Calculated properties

CdZnSSe (R3m)
functional: Stillinger-Weber (force field)
bulk modulus B0: 68 GPa

bcc Fe
functional: DFT (r2SCAN)
bulk modulus B0: 180 GPa
lab value: bulk modulus 167 GPa (α (bcc), 300 K)

trigonal TiSiC2 (No. 156)
functional: PET-MAD-S 1.6 (machine-learned potential)
bulk modulus B0: 184 GPa

cubic CdZnGa4O8 (No. 216)
functional: DFT (PBEsol)
remark: doubtful
bulk modulus B0: 178 GPa

orthorhombic PdAuSn8 (No. 21)
functional: PET-OMat-S (machine-learned potential)
bulk modulus B0: 50 GPa

CaZrNi6B (P4mm)
functional: PET-OMat-S (machine-learned potential)
bulk modulus B0: 147 GPa

Ba5OSe4 (I4/mmm)
functional: SevenNet-l3i5 (machine-learned potential)
bulk modulus B0: 36 GPa

tetragonal ZrTaC2 (No. 123)
functional: DFT (PBEsol)
bulk modulus B0: 289 GPa